DFT results

With r²SCAN, we obtain for RuTa2Ti (I4/mmm) a 3d orbital population per Ti atom (occupied states) of 2.8, a centroid of the occupied Ti 3d PDOS (E_F = 0) of -1.86 eV, a 5d orbital population per Ta atom (occupied states) of 4.0, a centroid of the occupied Ta 5d PDOS (E_F = 0) of -2.14 eV, a 4d orbital population per Ru atom (occupied states) of 7.3 and a centroid of the occupied Ru 4d PDOS (E_F = 0) of -2.94 eV.

With r²SCAN, we obtain for BaRh4Sb2O12 (I4/m) a 5p orbital population per Sb atom (occupied states) of 1.0, a mean energy of the filled antimony 5p states measured from the valence band edge of -6.52 eV, a 2p orbital population per O atom (occupied states) of 5.0 and a mean energy of the filled oxygen 2p states measured from the valence band edge of -4.63 eV.